Calculated properties

Within TASK, KLi5F6 (C2/m) (remark: doubtful) is found to have a hole mass (harmonic mean over directions) of 3.124 m_e.

LaInF4 (C2/c) was studied in r2SCAN (remark: doubtful), where its hole mass (harmonic mean over directions) equals 1.363 m_e.

TiRhAs (F-43m) was studied in mBEEF, where its hole mass (harmonic mean over directions) equals 0.558 m_e.

Within r2SCAN, GaAlB2Sb4 (Cm) is found to have a hole mass (harmonic mean over directions) of 0.128 m_e.

BaSrCdCl6 (Imm2) was studied in r²SCAN+SOC (remark: doubtful), where its hole mass (harmonic mean over directions) equals 1.590 m_e.

YAlO2S (P4mm) was studied in BLYP (remark: doubtful), where its hole mass (harmonic mean over directions) equals 0.854 m_e.

Within mBJ, CsKNa2S2 (P4mm) is found to have a hole mass (harmonic mean over directions) of 2.140 m_e.

BaAsBS4 (C2/m) was studied in WC (remark: doubtful), where its hole mass (harmonic mean over directions) equals 1.355 m_e.

LaLu3Se4F4 (Imm2) was studied in r2SCAN, where its hole mass (harmonic mean over directions) equals 0.730 m_e and its highest zone-centre vibration of the computed cell equals 481.1 cm⁻¹.

Within r2SCAN, SrCuBiTe3 (P2_1/m) (remark: doubtful) is found to have a hole mass (harmonic mean over directions) of 0.824 m_e.

Within r2SCAN, ZnInAlS4 (I-4) (remark: doubtful) is found to have a hole mass (harmonic mean over directions) of 0.605 m_e.

Within r2SCAN, YNbO4 (Cmmm) is found to have a hole mass (harmonic mean over directions) of 2.252 m_e.